Calculated properties

At the r2SCAN+D4 level, silicon replacing gallium in tetragonal ordered In0.5Ga0.5S (No. 140) (1 in 8) shows an energy of substitution of 0.68 eV.
According to PBEsol+D3(BJ), sulfur replacing phosphorus (site 3 of 4) in monoclinic In5Ga2P4As3 (No. 8) (1 in 12) (remark: doubtful: it includes the strain energy of another functional's geometry) has an energy of substitution of -0.22 eV.
According to PBEsol, calcium replacing silver in chalcopyrite AgInSe2 (1 in 8) has an energy of substitution of -2.34 eV.
At the r2SCAN+SOC level, Ge substituting for Al (next to 2 Al) in Y3CuAl3 (P-1) (1 in 12) (remark: doubtful: it includes the strain energy of another functional's geometry) shows an energy of substitution of -1.34 eV.
At the PET-OMAD-S (machine-learned potential) level, gallium replacing zinc in tetragonal La2ZnN2 (No. 139) (1 in 5) shows an energy of substitution of -0.61 eV.
According to HSE06, copper replacing cadmium (site 3 of 5) in monoclinic MgCd5S4Te2 (No. 8) (1 in 15) (remark: doubtful) has an energy of substitution of 1.51 eV.
According to PBEsol, rhodium replacing iridium in alpha-Li2IrO3 (No. 12) (1 in 6) has an energy of substitution of -0.22 eV.
At the MACE-MPA-0 (machine-learned potential) level, platinum replacing gold in tetragonal Zr2AuAg (No. 139) (1 in 8) shows an energy of substitution of -0.77 eV.
According to r2SCAN+D3(BJ), boron replacing nitrogen in delta′-NbN (1 in 18) has an energy of substitution of 2.08 eV.
At the PBEsol level, antimony replacing tin (next to 6 Se) in monoclinic Sn2Ge3SSe4 (No. 8) (1 in 6) (remark: doubtful) shows an energy of substitution of 0.91 eV.
According to optPBE-vdW, cobalt replacing ruthenium in tetragonal SrRu2GeP (No. 107) (1 in 10) (remark: doubtful: it includes the strain energy of another functional's geometry) has an energy of substitution of 0.17 eV.
According to SCAN+rVV10, Ta substituting for Mo (site 1 of 2) in Gd2Mo3O12 (P-421m) (1 in 6) (remark: doubtful: it includes the strain energy of another functional's geometry) has an energy of substitution of 0.41 eV.
At the MACE-MPA-0 (machine-learned potential) level, Cd substituting for Zn in MgHg2Zn2Se5 (I-4m2) (1 in 10) shows an energy of substitution of 0.14 eV.
At the r2SCAN+SOC level, silver replacing copper (site 1 of 2) in tetragonal Cu3SbSe4 (No. 121) (1 in 12) shows an energy of substitution of 0.28 eV.
At the LDA level, chlorine replacing selenium in rhombohedral Hg2Zn2SeTe3 (No. 160) (1 in 4) (remark: doubtful: it includes the strain energy of another functional's geometry) shows an energy of substitution of 0.14 eV.
According to PBEsol, lead replacing lanthanum in rhombohedral MgLa2GeO6 (No. 148) (1 in 6) has an energy of substitution of 7.26 eV.
According to PET-OMat-S (machine-learned potential), silver replacing gold in tetragonal Ca4AuBi3 (No. 123) (1 in 4) has an energy of substitution of 0.90 eV.
According to vdW-DF3-opt1, Zn substituting for Al (next to 1 As, 1 Ga and 2 P) in Ga5Al3P5As3 (P1) (1 in 6) (remark: doubtful: it includes the strain energy of another functional's geometry) has an energy of substitution of 0.87 eV.
At the HSE06 level, palladium replacing silicon (12-fold site) in monoclinic TiSi2 (No. 15) (1 in 20) (remark: doubtful: it includes the strain energy of another functional's geometry) shows an energy of substitution of 0.00 eV.
At the SevenNet-l3i5 (machine-learned potential) level, Cd substituting for Au in AuAg2 (Immm) (1 in 9) shows an energy of substitution of -0.13 eV.
At the r2SCAN+D3(BJ)-ATM level, phosphorus replacing sulfur (site 3 of 5) in trigonal Zr2Sn3S5Se5 (No. 156) (1 in 15) shows an energy of substitution of 2.91 eV.
According to HSE06, N substituting for S (site 5 of 8) in Mg3Zn5S8 (P3m1) (1 in 24) (remark: doubtful: it includes the strain energy of another functional's geometry) has an energy of substitution of 4.13 eV.
According to HSE06+D3(BJ), phosphorus replacing sulfur (site 3 of 3) in trigonal TiPtS3Se (No. 156) (1 in 12) has an energy of substitution of 2.08 eV.
At the MS1 level, chlorine replacing oxygen (5-fold site) in monoclinic Sr2MgTeO6 (No. 12) (1 in 24) (remark: doubtful: it includes the strain energy of another functional's geometry) shows an energy of substitution of 3.98 eV.